Calculated properties

When a nanosheet of ScNbP2Br2 (Pm) (1-layer-thick film) is calculated with DFT-LDA (remark: doubtful), the electron affinity (EA) is 4.9 eV.
When a (10-10)-oriented surface of ordered Sc0.5Al0.5N (R-3m) (4.4 Å thick) is calculated with DFT (PBEsol), the electron affinity (EA) is 3.4 eV.
We ran SCAN on a (11-20)-oriented surface of ordered ZnSe0.8Te0.2 (R3m) (6.0 Å thick) and found that its electron affinity (EA) is 3.6 eV.
We ran HSE06@PBE on a (010)-oriented surface of Sn2GeSeTe2 (P21/m) (8.7 Å thick) and found that its electron affinity (EA) is 3.8 eV.